Calculated properties

MoTaO$_{4}$, free-standing 2D crystal by LDA+U -> N(E) within ~0.2 eV of E$_{F}$ 0.293 states/eV per atom
tetragonal FePdCoMn (P4mm, #99) by DFT-PBE -> volumetric mass density 8.749 g/cc, average nearest-neighbor distance ⟨d$_{NN}$⟩ 2.513 Å, lattice constant a 2.906 Å, unit-cell edge length c 6.207 Å, average Fe-site bond length (12 nearest neighbors) 2.632 Å
TiNiGe (F-43m), on the lattice of TiNiSn by PW91 -> net spin moment 0.00 μB/atom
hexagonal MoNbS$_{4}$ (P$\bar{6}$m2, #187) by r²SCAN+rVV10 -> N(E) within ~0.2 eV of E$_{F}$ 0.423 states/eV per atom
monoclinic SnGe$_{4}$SeTe$_{4}$ (Cm, #8), (010) in-plane biaxial strain of +2%, no out-of-plane cell relaxation by DFT-r2SCAN -> calculated direct gap E$_{g}$,dir 0.694 eV
SnWS4 (Imma) by DFT-PBE -> calculated band gap 0.00 eV
monoclinic InSc$_{4}$N$_{5}$ (C2/m, #12), +1.6% (001) biaxial strain by PET-MAD-S 1.6 (machine-learned potential) -> strain energy per atom 7.175 meV atom⁻¹, avg. in-plane stress (+ = tension) 5.975 GPa
rhombohedral WHf$_{4}$C$_{5}$ (R$\bar{3}$m, #166) by DFT-PBEsol -> V/N 11.7 Å³ per atom
rhombohedral LiHV$_{2}$O$_{6}$ (R3, #146) by DFT-PBE -> harmonic average of the effective mass of holes over crystal directions 2.475 m0
rhombohedral Sn$_{2}$Sb$_{2}$Te$_{5}$ (R3m, #160), -1% (0001) biaxial strain by DFT (LDA) -> V/N 31.3 Å³ per atom
W4S7Se (P3m1) by GFN1-xTB (tight binding) -> V/N 17.3 Å³ per atom
orthorhombic CuPdCoFe (Pmmm, #47) by PET-OMat-S (machine-learned potential) -> wavenumber of the lowest-lying optical phonon at the Brillouin zone centre (negative if imaginary) 130.2 cm^-1